Relaxed structures from a DFT study of CO adsorbed on Al/Ni-terminated NiAl(110) precovered with 12.8 Al per nm²

They can include metastable forms and reference structures, such as a clean host or a free molecule. Learned potentials proposed many of the starting structures, and made any amorphous part.

A slab (Al44CNi32O), relaxed in rev-vdW-DF2 with the first 32 atoms held:
78
Lattice="9.9787 0 0 -3.3262 9.408 0 0 0 25" pbc="T T F"
Ni 0 0 6
Al 2.495 0 6
Ni 4.989 0 6
Al 7.484 0 6
Al -0.832 2.352 6
Ni 1.663 2.352 6
Al 4.158 2.352 6
Ni 6.652 2.352 6
Ni -1.663 4.704 6
Al 0.832 4.704 6
Ni 3.326 4.704 6
Al 5.821 4.704 6
Al -2.495 7.056 6
Ni 0 7.056 6
Al 2.495 7.056 6
Ni 4.989 7.056 6
Al 0.832 1.176 8.037
Ni 3.326 1.176 8.037
Al 5.821 1.176 8.037
Ni 8.316 1.176 8.037
Ni 0 3.528 8.037
Al 2.495 3.528 8.037
Ni 4.989 3.528 8.037
Al 7.484 3.528 8.037
Al -0.832 5.88 8.037
Ni 1.663 5.88 8.037
Al 4.158 5.88 8.037
Ni 6.653 5.88 8.037
Ni -1.663 8.232 8.037
Al 0.832 8.232 8.037
Ni 3.326 8.232 8.037
Al 5.821 8.232 8.037
Al 7.47 0.019 10.047
Ni 9.962 0.012 10.019
Al 9.124 2.358 10.047
Ni 4.981 0.015 10.087
Ni 1.647 2.355 10.053
Al 4.149 2.36 10.052
Ni 6.644 2.358 10.091
Al 0.826 4.723 10.066
Ni 3.319 4.709 10.061
Al 5.81 4.71 10.052
Ni 8.298 4.707 10.087
Al -2.487 7.073 10.065
Ni -0.017 7.068 10.098
Al 2.475 7.055 10.066
Ni 4.981 7.07 10.053
Al -0.845 9.395 10.065
Al 0.814 1.133 12.031
Ni 4.894 3.595 12.019
Al 5.856 8.263 12.031
Ni 3.303 1.195 12.051
Ni 8.249 1.223 12.081
Ni -0.025 3.519 12.054
Al 2.449 3.519 12.121
Al -0.859 5.857 12.13
Ni 1.668 5.877 12.1
Al 4.151 5.926 12.121
Ni 6.627 5.895 12.051
Al 0.845 8.266 12.13
Ni 3.327 8.259 12.054
Al 5.8 1.206 12.172
Al 7.448 3.538 12.172
Ni -1.6 8.188 12.176
Al 4.186 2.238 14.131
Al -0.536 2.283 14.062
Al 5.938 4.715 14.131
Al 4.321 9.153 14.062
Al 2.31 0.325 14.175
Al 0.692 4.675 14.161
Al 7.117 7.121 14.175
Al 2.475 7.197 14.161
Al -0.18 7.183 14.534
Al 3.313 4.713 14.6
Al 6.776 2.264 14.728
C 8.344 1.157 15.383
Al -3.248 9.351 15.55
O 8.876 0.78 16.627

A slab (Al44CNi32O), relaxed in rev-vdW-DF2 with the first 32 atoms held:
78
Lattice="9.9787 0 0 -3.3262 9.408 0 0 0 25" pbc="T T F"
Ni 0 0 6
Al 2.495 0 6
Ni 4.989 0 6
Al 7.484 0 6
Al -0.832 2.352 6
Ni 1.663 2.352 6
Al 4.158 2.352 6
Ni 6.652 2.352 6
Ni -1.663 4.704 6
Al 0.832 4.704 6
Ni 3.326 4.704 6
Al 5.821 4.704 6
Al -2.495 7.056 6
Ni 0 7.056 6
Al 2.495 7.056 6
Ni 4.989 7.056 6
Al 0.832 1.176 8.037
Ni 3.326 1.176 8.037
Al 5.821 1.176 8.037
Ni 8.316 1.176 8.037
Ni 0 3.528 8.037
Al 2.495 3.528 8.037
Ni 4.989 3.528 8.037
Al 7.484 3.528 8.037
Al -0.832 5.88 8.037
Ni 1.663 5.88 8.037
Al 4.158 5.88 8.037
Ni 6.653 5.88 8.037
Ni -1.663 8.232 8.037
Al 0.832 8.232 8.037
Ni 3.326 8.232 8.037
Al 5.821 8.232 8.037
Al 7.512 0.003 10.031
Al -0.807 2.345 10.028
Ni 6.682 2.326 10.003
Ni 3.309 4.716 10.036
Ni 0.02 -0.001 10.081
Al 2.509 0.015 10.075
Ni 5.005 0.023 10.068
Ni 1.697 2.362 10.051
Al 4.194 2.385 10.13
Al 0.819 4.718 10.058
Al 5.786 4.67 10.119
Ni 8.287 4.694 10.058
Al 2.467 7.038 10.065
Ni 4.973 7.026 10.071
Al 7.471 7.044 10.069
Ni -0.02 7.062 10.068
Ni 8.41 1.173 12.024
Ni -0.017 3.498 12.032
Al 7.427 3.482 12.022
Al 2.503 3.559 12.045
Ni 3.349 8.264 11.975
Al 0.874 1.194 12.13
Al 5.832 1.192 12.096
Al -0.863 5.838 12.117
Ni 1.574 5.858 12.135
Al 4.146 5.891 12.117
Ni 6.638 5.861 12.136
Ni -1.649 8.217 12.059
Al 0.85 8.228 12.092
Al 5.829 8.222 12.107
Ni 3.353 1.19 12.159
Ni 4.931 3.507 12.744
Al 8.873 2.589 14.146
Al 2.56 7.345 14.104
Al -0.752 9.265 14.145
Al 4.169 9.358 14.055
Al 0.878 4.293 14.188
Al 7.417 7.157 14.157
Al 6.672 4.705 14.336
Al 3.28 2.32 14.38
Al 6.248 2.112 14.601
Al 3.392 5.023 14.639
Al 0.083 6.772 14.638
Al 0.012 0.249 14.719
C 4.938 3.845 14.811
O 4.735 2.535 15.561

A slab (Al44CNi32O), relaxed in rev-vdW-DF2 with the first 32 atoms held:
78
Lattice="9.9787 0 0 -3.3262 9.408 0 0 0 25" pbc="T T F"
Ni 0 0 6
Al 2.495 0 6
Ni 4.989 0 6
Al 7.484 0 6
Al -0.832 2.352 6
Ni 1.663 2.352 6
Al 4.158 2.352 6
Ni 6.652 2.352 6
Ni -1.663 4.704 6
Al 0.832 4.704 6
Ni 3.326 4.704 6
Al 5.821 4.704 6
Al -2.495 7.056 6
Ni 0 7.056 6
Al 2.495 7.056 6
Ni 4.989 7.056 6
Al 0.832 1.176 8.037
Ni 3.326 1.176 8.037
Al 5.821 1.176 8.037
Ni 8.316 1.176 8.037
Ni 0 3.528 8.037
Al 2.495 3.528 8.037
Ni 4.989 3.528 8.037
Al 7.484 3.528 8.037
Al -0.832 5.88 8.037
Ni 1.663 5.88 8.037
Al 4.158 5.88 8.037
Ni 6.653 5.88 8.037
Ni -1.663 8.232 8.037
Al 0.832 8.232 8.037
Ni 3.326 8.232 8.037
Al 5.821 8.232 8.037
Al 7.489 0.002 10.033
Al 9.148 2.346 10.033
Al 4.157 2.358 10.033
Ni 6.652 2.352 10.042
Al 5.815 4.703 10.033
Ni -0.001 0 10.082
Ni 1.663 2.352 10.083
Ni -1.659 4.711 10.057
Al 0.84 4.719 10.083
Ni 3.326 4.704 10.081
Al 2.483 7.043 10.083
Al -2.484 7.069 10.083
Ni 0 7.056 10.081
Ni 4.989 7.056 10.083
Al -0.841 9.393 10.083
Ni 1.658 9.402 10.057
Ni 8.349 1.153 12.022
Ni 4.956 3.552 12.021
Al 0.862 1.168 12.133
Ni 3.37 1.221 12.055
Al 5.839 1.203 12.088
Ni -0.045 3.484 12.056
Al 2.464 3.537 12.134
Al 7.465 3.502 12.088
Ni 6.625 5.824 12.055
Al -0.848 5.858 12.118
Al 4.139 5.906 12.133
Al 5.838 8.206 12.133
Al 0.847 8.255 12.118
Ni 3.353 8.289 12.055
Ni 1.652 5.888 12.195
Ni -1.654 8.225 12.195
Al 7.458 0.025 14.118
Al 4.189 2.337 14.117
Al 9.116 2.367 14.118
Al 5.845 4.68 14.117
Al 2.664 0.187 14.162
Al 0.661 4.518 14.163
Al 7.364 6.834 14.162
Al 2.614 7.279 14.162
Al -0.001 7.057 14.582
Al 3.216 4.781 14.653
Al -3.218 9.331 14.653
Al 6.653 2.354 15.08
C 6.585 2.347 17.088
O 6.526 2.342 18.233

A slab (Al44CNi32O), relaxed in rev-vdW-DF2 with the first 32 atoms held:
78
Lattice="9.9787 0 0 -3.3262 9.408 0 0 0 25" pbc="T T F"
Ni 0 0 6
Al 2.495 0 6
Ni 4.989 0 6
Al 7.484 0 6
Al -0.832 2.352 6
Ni 1.663 2.352 6
Al 4.158 2.352 6
Ni 6.652 2.352 6
Ni -1.663 4.704 6
Al 0.832 4.704 6
Ni 3.326 4.704 6
Al 5.821 4.704 6
Al -2.495 7.056 6
Ni 0 7.056 6
Al 2.495 7.056 6
Ni 4.989 7.056 6
Al 0.832 1.176 8.037
Ni 3.326 1.176 8.037
Al 5.821 1.176 8.037
Ni 8.316 1.176 8.037
Ni 0 3.528 8.037
Al 2.495 3.528 8.037
Ni 4.989 3.528 8.037
Al 7.484 3.528 8.037
Al -0.832 5.88 8.037
Ni 1.663 5.88 8.037
Al 4.158 5.88 8.037
Ni 6.653 5.88 8.037
Ni -1.663 8.232 8.037
Al 0.832 8.232 8.037
Ni 3.326 8.232 8.037
Al 5.821 8.232 8.037
Al 2.496 0.005 10.041
Ni 6.676 2.341 10.033
Al 0.826 4.715 10.034
Al 2.485 7.058 10.032
Al 7.482 7.055 10.038
Ni 4.994 0.021 10.058
Al 7.503 0.009 10.062
Al 9.144 2.334 10.068
Ni 1.679 2.362 10.084
Al 4.179 2.385 10.114
Ni 3.312 4.705 10.072
Al 5.791 4.667 10.102
Ni 8.291 4.689 10.071
Ni 4.99 7.041 10.069
Ni -0.011 7.065 10.055
Ni -3.316 9.403 10.063
Ni 0.011 3.56 12.024
Ni 1.643 5.905 12.01
Ni 6.666 5.915 12.04
Ni -1.672 8.231 12.017
Ni 3.307 8.217 12.019
Ni 3.292 1.136 12.076
Al 0.802 1.187 12.117
Al 5.829 1.186 12.067
Al 7.458 3.543 12.107
Al -0.833 5.885 12.122
Al 4.174 5.877 12.104
Al 0.828 8.235 12.124
Al 5.796 8.247 12.122
Ni 8.303 1.188 12.162
Al 2.492 3.516 12.15
Ni 4.916 3.512 12.518
Al -0.696 2.561 14.136
Al 0.858 4.654 14.107
Al 2.563 7.071 14.095
Al 7.454 7.082 14.104
Al 3.939 9.284 14.142
Al -0.937 9.402 14.104
Al 4.173 1.876 14.203
Al 6.053 4.931 14.226
Al 3.476 4.612 14.535
Al 6.702 2.418 14.583
Al 9.793 0.076 14.709
Al 0.034 7.046 14.756
C 3.717 3.002 15.92
O 3.547 2.859 17.078
